DFT results

Calculations on a neutral O vacancy (VO) in cobalt pyroborate (space group P-1) (Wyckoff position 2i (0.06, 0.86, 0.3), O-rich limit) with r2SCAN+U yield a formation energy of 6.01 eV. With r2SCAN meta-GGA, we obtain for a neutral Ga vacancy (VGa) in Ga5In3O12 (space group Ia-3d) (24d (0.38, 0, 0.25), Ga-rich chemical potentials) a formation energy of 8.10 eV. With r2SCAN meta-GGA, we obtain for a neutral C vacancy (VC) in Al7C3N3 (space group P63mc) (2a site (0, 0, 0.06), C-rich conditions) a formation energy of 0.86 eV. Calculations on a neutral Pt vacancy (VPt) in In7Pt3 (space group Im-3m) (Pt-rich) with r2SCAN meta-GGA yield a formation energy of 2.16 eV.